{"compound": "ZrTi3V2C6", "space_group": "C2/m", "system": "(110) surface, 8.7 Å film", "method": "HSE06", "density of states within about 0.2 eV of the Fermi energy [states/eV per atom]": 0.258}
{"compound": "cubic Sc6Sn2O(111)", "space_group": "#225", "system": "5.1 Å thick", "method": "HSE06", "density of states within about 0.2 eV of the Fermi energy [states/eV per atom]": 0.554}
{"compound": "V2Ru3Ge2", "space_group": "R3m", "system": "(11-20) surface, 6.2 Å film", "method": "HSE06", "density of states within about 0.2 eV of the Fermi energy [states/eV per atom]": 0.246}
{"compound": "MoRh2Cu", "space_group": "I4/mmm", "system": "(100) surface, 7.7 Å film", "method": "BEEF-vdW", "density of states within about 0.2 eV of the Fermi energy [states/eV per atom]": 1.133}
{"compound": "rhombohedral Sc4Ir2Pt(10-11)", "space_group": "#166", "system": "7.7 Å thick", "method": "r²SCAN-L", "density of states within about 0.2 eV of the Fermi energy [states/eV per atom]": 0.787}
{"compound": "tetragonal Ta2Cr", "space_group": "#139", "method": "r²SCAN+rVV10", "density of states within about 0.2 eV of the Fermi energy [states/eV per atom]": 1.107, "average Fermi velocity [10⁵ m/s]": 3.848}
{"compound": "Ag3In2Sn2", "space_group": "C2/m", "method": "OFR2", "density of states within about 0.2 eV of the Fermi energy [states/eV per atom]": 0.334}
{"compound": "tetragonal LaZnSi(110)", "space_group": "#109", "system": "4.5 Å thick", "method": "HISS", "density of states within about 0.2 eV of the Fermi energy [states/eV per atom]": 0.474}